| compound | space group | case | theory | remark | result |
|---|---|---|---|---|---|
| Ir | Fm-3m | cleavage through a sheet of Se on Ir sites in the (111) plane, 3.91 Se per nm² or 1 per 4 primitive cells of the plane, neutral cell, cut between atomic planes 2.22 Å apart | PBEsol on rescaled r2SCAN geometries | the same calculation in r2SCAN missed its lab check | relaxed ΔW_sep per Se atom (bulk-to-surface E_seg, negative if embrittling) -2.44 eV; relative change in relaxed work of separation with respect to the pure crystal -28.9 % |
| AlN | P6_3mc, no. 186 | cleavage along a (10-10) plane doped with Se at N sites, wurtzite, 1.62 Se atoms/nm² (1 per 4 primitive surface cells), charge-neutral supercell, cleaved across an interlayer spacing of 1.79 Å, both faces terminated by Al and N | r²SCAN | not checked against measurements; may depend on the slab's thickness | relaxed ΔW_sep per Se atom (bulk-to-surface E_seg, negative if embrittling) -5.38 eV; relative change in relaxed work of separation with respect to the pure crystal -28.8 %; relaxed cleavage energy (sum over both faces) 3.45 J/m^2 |